* PbZrO3 (space group Pbam), Na on Pb's site, on the 4h site with 8 O neighbours at a mean 2.73 Å, with the pure elements as reservoirs: HSE06 (remark: not checked against measurements) formation energy with Fermi level in mid gap -1.37 eV, most stable charge with Fermi level in mid gap -1 e, formation energy with Fermi level at valence band top (charge -1) 0.59 eV
* AlGa3P4 (space group P-43m), Li substituting for Al (Li_Al), an ordered alloy, with the pure elements as reservoirs: HSE06 (remark: not checked against measurements) formation energy with Fermi level in mid gap 1.79 eV, most stable charge with Fermi level in mid gap -2 e, formation energy with Fermi level at valence band top (charge +4) 2.45 eV, formation energy with Fermi level at valence band top (charge 0) 3.08 eV, formation energy with Fermi level at valence band top (charge -2) 4.07 eV
* PZT 50/50 (space group R3m), vanadium substituting for Pb, on the 3a site with 9 O neighbours at a mean 2.77 Å, with the pure elements as reservoirs: r²SCAN with HSE06 band edges (remark: not checked against measurements) formation energy with Fermi level in mid gap -1.37 eV, most stable charge with Fermi level in mid gap 3 e
* 3R-molybdenum disulphide, Er substituting for Mo (Er_Mo), with the pure elements as reservoirs: rev-vdW-DF2 with HSE06 band edges (remark: the guest's 4f shell is frozen; not checked against measurements) formation energy with Fermi level in mid gap 0.36 eV, most stable charge with Fermi level in mid gap -1 e
* tetragonal PTO (space group P4mm), Au substituting for Pb (Au_Pb), with the pure elements as reservoirs: rev-vdW-DF2 with HSE06 band edges (remark: not checked against measurements) formation energy with Fermi level in mid gap 3.68 eV, most stable charge with Fermi level in mid gap -1 e
* α-AlF3 (space group R-3c), interstitial Au, with the pure elements as reservoirs: r²SCAN with HSE06 band edges (remark: a lower state may be missing; not checked against measurements) formation energy with Fermi level in mid gap 4.88 eV, most stable charge with Fermi level in mid gap 1 e
* B3 aluminium phosphide, Rh substituting for Al (Rh_Al), with the pure elements as reservoirs: HSE06 (remark: a hybrid suits this metal reservoir poorly; not checked against measurements) formation energy with Fermi level in mid gap 2.08 eV, most stable charge with Fermi level in mid gap 0.00 e, formation energy with Fermi level at valence band top (charge +2) 1.30 eV, formation energy with Fermi level at valence band top (charge +1) 1.35 eV, formation energy with Fermi level at valence band top (charge 0) 2.08 eV, formation energy with Fermi level at valence band top (charge -1) 3.62 eV
* BiSbTe3 (space group P2/m), Er substituting for Bi (Er_Bi), an ordered alloy, with the pure elements as reservoirs: rev-vdW-DF2 with HSE06 band edges (remark: an unsure finite-size correction; the guest's 4f shell is frozen; not checked against measurements) formation energy with Fermi level in mid gap -2.68 eV, most stable charge with Fermi level in mid gap 0.00 e